formula & case & method & remark & result \\
\hline
ZrO₂(1̄11) (monoclinic, hydroxylated, bridging OH at 4.5 nm⁻²) & F atom (bonded to Cl) of intact adsorbed ClF3, 0.75 nm⁻² coverage & PBEsol ΔSCF on r²SCAN+rVV10 geometries & its lab check passed, but had no case like this; at best metastable, as a reacted form is lower; less sure, as electrons probably drifted into a level that the hole pulls down & F 1s core-level binding energy (CLBE, from the surface's pre-adsorption vacuum level, aligned to one measured peak) 688.73 eV \\
F/AlN(0001) at θ = 0.75 F per surface Al & surface F atom (bonded to Al, and to Ti of the adsorbate; 0.2 Å below the adsorbate-free surface's top heavy atom; one of 2 alike) beside intact adsorbed TiCl4, 1.00 nm⁻² coverage & PBEsol ΔSCF on r²SCAN+rVV10 geometries & its lab check passed, but had no case like this; the slab has an unscreened polarization field; the slab's own field lowers the top's lines by roughly 0.55 eV against the substrate's; a bond of the surface opens & F 1s core-level binding energy (CLBE, from the surface's pre-adsorption vacuum level, aligned to one measured peak) 692.13 eV \\
clean Si₀.₅Ge₀.₅(100)-p(2×2) with buckled dimers & F atom (bonded to Si of the surface; F-surface Si 1.60 Å; one of 2 alike) of reacted ClF3 (split into Cl (on Ge) and 3 × F (on Si)), 0.82 nm⁻² coverage & PBEsol ΔSCF on r²SCAN+rVV10 geometries & one random arrangement of the alloy; other products may be lower & F 1s core-level binding energy (CLBE, from the surface's pre-adsorption vacuum level, aligned to one measured peak) 690.26 eV \\
bare GaN(101̄0) surface & F atom (in F5W; bonded to W; F-W 1.88 Å) of the adsorbed product of the step WF6 → WF5* + F*, 1.01 nm⁻² coverage & HSE06 ΔSCF on r²SCAN+rVV10 geometries & its lab check passed, but had no case like this; the product may have lower forms; less sure, as electrons probably drifted into a level that the hole pulls down & F 1s core-level binding energy (CLBE, from the surface's pre-adsorption vacuum level, aligned to one measured peak) 689.54 eV \\
a-HfO₂ with F coverage of 6.7 nm⁻² & surface F atom (bonded to Hf, and to Ta of the adsorbate; 2.0 Å below the adsorbate-free surface's top heavy atom) beside intact adsorbed TaCl5, 0.84 nm⁻² coverage & r²SCAN ΔSCF on r²SCAN+rVV10 geometries & its lab check passed, but had no case like this; one small patch, and a learned potential made the glass; the surface is metastable, as it has a lower form & F 1s core-level binding energy (CLBE, from the surface's pre-adsorption vacuum level, aligned to one measured peak) 691.98 eV \\
4H-SiC/SiO₂ heterostructure formed on the polar faces (model no. 4) & added F atom (bonded to 1 H at 0.94 Å; 1.7 Å into the amorphous SiO2 from the interface at the Si face (0001) of 4H-SiC) at a regular C-C bond with added F (charge +1; 0.2 Å into the 4H-SiC from the interface at the Si face (0001) of 4H-SiC) in a stack & PBEsol ΔSCF on HSE06 geometries & atoms' shifts narrowly missed their lab check; one small model of the interface; the passivant doesn't stay bonded at the defect; a bond of the stack has broken; the named bond stays whole, and another breaks & F 1s XPS peak position in binding energy (4H-SiC VBM at zero, calibrated to one measured peak) 685.28 eV \\
Al2O3 on Si(001) & added F atom (bonded to 1 Si at 1.60 Å; 0.4 Å into the amorphous Al2O3 from the interface) at a Si dangling bond (backed by two Si and one O) with added F (charge 0; 0.2 Å into the Si from the interface) in a stack & PBEsol ΔSCF on HSE06 geometries & atoms' shifts narrowly missed their lab check; one small model of the interface & Si-VBM-referenced F 1s binding energy Eb with single-line calibration to experiment 685.54 eV \\
OH-terminated amorphous Al₂O₃ (7.2 OH nm⁻²) & F atom (in F5W; bonded to W) of the adsorbed product of the step O-H* + WF6 → O-WF5* + HF, 0.90 nm⁻² coverage & HSE06 ΔSCF on r²SCAN+rVV10 geometries & its lab check passed, but had no case like this; one small patch, and a learned potential made the glass; the surface is metastable, as it has a lower form; the product may have lower forms; less sure, as electrons probably drifted into a level that the hole pulls down & F 1s core-level binding energy (CLBE, from the surface's pre-adsorption vacuum level, aligned to one measured peak) 690.41 eV \\
bare InAs(110) surface & F atom (bonded to In of the surface) of the adsorbed product of the step WF6 → WF5* + F*, 0.64 nm⁻² coverage & r²SCAN ΔSCF on r²SCAN+rVV10 geometries & its lab check passed, but had no case like this; the product may have lower forms & F 1s core-level binding energy (CLBE, from the surface's pre-adsorption vacuum level, aligned to one measured peak) 687.29 eV \\
amorphous HfO2 on amorphous InGaZn4O7 & added F atom (bonded to 1 Hf at 2.11 Å and 1 Zn at 2.17 Å with an angle of 129°; 0.5 Å into the amorphous InGaZn4O7 from the interface) at an O vacancy with added 2 F (charge 0; 1.3 Å into the amorphous InGaZn4O7 from the interface) in a stack & PBEsol ΔSCF on HSE06 geometries & atoms' shifts narrowly missed their lab check; one small model of the interface & F 1s core-level binding energy referenced to the a-InGaZn₄O₇ VBM (calibrated against one experimental line) 683.47 eV \\
bare β-Ga2O3(010) & F atom (bonded to Mo, and to Ga of the surface; one of 3 alike) of intact adsorbed MoF6, coverage 0.73 per nm² & PBEsol ΔSCF on r²SCAN+rVV10 geometries & its lab check passed, but had no case like this; the surface is metastable, as it has a lower form; partly dissociated, with a bond stretched by over 18%; at best metastable, as a reacted form is lower; a bond of the surface opens & F 1s core-level binding energy (CLBE, from the surface's pre-adsorption vacuum level, aligned to one measured peak) 690.99 eV \\
Si(111), with one Cl on each top Si atom & F atom (in CF2; bonded to C; one of 2 alike) of reacted CF2 (turned into CClF2 (with Cl from the slab, on Si)), coverage 0.87 per nm² & HSE06 ΔSCF on r²SCAN+rVV10 geometries & other products may be lower & F 1s core-level binding energy (CLBE, from the surface's pre-adsorption vacuum level, aligned to one measured peak) 692.02 eV \\
clean Cu(111) & F atom (bonded to Nb; F-Nb 1.84 Å) of intact adsorbed NbF5, 1.14 nm⁻² coverage & r²SCAN ΔSCF on r²SCAN+rVV10 geometries & its lab check passed, but had no case like this; a charge-transfer final state, so the main line may lie higher & BE(F 1s) relative to the Fermi edge with single-line experimental calibration 685.45 eV \\
monoclinic HfO2(010) between TiN(001) electrodes & added F atom (bonded to 5 Ti at 2.18 to 2.37 Å; 2.3 Å into the electrode from the electrode's outer plane) at interstitial F (2.3 Å into the electrode from the electrode's outer plane) in a stack & LAK ΔSCF on r²SCAN geometries & atoms' shifts narrowly missed their lab check; one small model of the interface; the stack has a lower, rebuilt form; includes a wider rearrangement of the stack; atoms move off their sites & F 1s CEBE (zero at EF, scale calibrated to one measured line) 686.78 eV \\
α-cristobalite SiO₂(101) surface with 2.4 OSi(CH3)3 and 2.4 OH groups per nm² & F atom (bonded to Ti; one of 4 alike) of intact adsorbed TiF4, 0.61 nm⁻² coverage & HSE06 ΔSCF on r²SCAN+rVV10 geometries & its lab check passed, but had no case like this; one of several forms of this termination & F 1s core-level binding energy (CLBE, from the surface's pre-adsorption vacuum level, aligned to one measured peak) 690.52 eV \\
clean Co(0001) & F atom (in F5W; bonded to W, and to Co of the surface; F-W 1.95 Å, F-surface Co 2.14 Å; one of 2 alike) of the adsorbed product of the step WF6 → WF5* + F*, 1.19 nm⁻² coverage & RPBE ΔSCF on r²SCAN+rVV10 geometries & its lab check passed, but had no case like this; the product may have lower forms & BE(F 1s) relative to the Fermi edge with single-line experimental calibration 684.34 eV \\